Calculated properties

formula & space group & system & method & remark & surface energy [J m⁻²] \\
\hline
Ti3P-type Nb3Si & - & (130)-oriented surface & r2SCAN meta-GGA & - & 2.45 \\
hexagonal gadolinium(III) hydroxide (Gd(OH)3) & No. 176 & (12-30)-oriented surface & r2SCAN meta-GGA & - & 0.44 \\
cubic CaCu3Fe2O12Sb2 & No. 201 & (100)-oriented surface & r2SCAN+U+rVV10 & - & 1.65 \\
triclinic Al11Mn4 & - & (031)-oriented surface & r2SCAN meta-GGA & - & 1.54 \\
NbNiGe2 & P4/nmm & (102) surface & r2SCAN meta-GGA & - & 1.72 \\
pyrochlore gadolinium ruthenate & - & (210)-oriented surface & r2SCAN meta-GGA & may be polar & 1.72 \\
orthorhombic Fe13Tc3 & No. 38 & (031)-oriented surface & r2SCAN meta-GGA & - & 2.75 \\
orthorhombic Ba3LiO21Ta3Ti5 & No. 36 & (101)-oriented surface & r2SCAN meta-GGA & - & 1.05 \\
orthorhombic Al6Co & No. 63 & (111)-oriented surface, ISPIN = 1 & r2SCAN+rVV10 & - & 1.13 \\
Ag8Cd & I4/mmm & (301) surface & r2SCAN meta-GGA & - & 0.90 \\
rhombohedral Al2Mg3S6 & No. 146 & (10-10)-oriented surface & r2SCAN+rVV10 & - & 0.67 \\
TaRhP & Pnma & (110) surface & r2SCAN meta-GGA & - & 1.83 \\
wurtsalt N2ZnZr & - & (10-12)-oriented surface & r2SCAN meta-GGA & - & 1.42 \\
tetragonal Bi2SiZn & No. 122 & (114)-oriented surface & r2SCAN+rVV10 & - & 0.60 \\
Fe13Ir3 & P4/mmm & (201) surface & r2SCAN meta-GGA & - & 2.67 \\
hexagonal CSc2Tl & No. 194 & (10-10)-oriented surface & r2SCAN+rVV10 & - & 1.39 \\